Computed values

formula, system, theory, remark, 0 K thermochemical limit for the reaction [eV]
gas-phase dissociative ionization e⁻ + Mo(vtms)(CO)4 → Mo(vtms)(CO)3 + CO⁺ + 2 e⁻, vtms: vinyltrimethylsilane, B2GP-PLYP-D3(BJ)//ωB97X-D3(BJ), not checked against measurements; a structure keeps a stray imaginary mode, 15.37